Computed values

* AgLaSrSe₃ (C2/m): PBEsol average electron effective mass 0.41 m_0
* Zn₅MgO₆ (P-3m1): r2SCAN+D4 average electron effective mass 0.25 m_0